tetragonal LaBiGa2O6 (lanthanum bismuth gallium oxide) (P4/mmm)
functional: SevenNet-l3i5 (machine-learned potential)
lowest zone-center optical phonon frequency (negative if imaginary): -172.2 cm⁻¹